compound, system, method, remark, NQCC C_Q for ¹⁷O [MHz], electric-field-gradient (EFG) asymmetry η
amorphous Ga-Zn oxide (Ga:Zn = 1:5), "O atom (bonded to 2 Ga and 2 Zn; 3.48 Å from the defect) at an O vacancy (charge +2; the missing O was bonded to 1 Ga and 2 Zn; nearest metals Ga at 1.8 Å, Zn at 2.1 Å, Zn at 2.5 Å, Zn at 3.2 Å and Zn at 3.6 Å)", DFT-r2SCAN, such values missed their lab check; a learned potential made the glass, 2.44, 0.22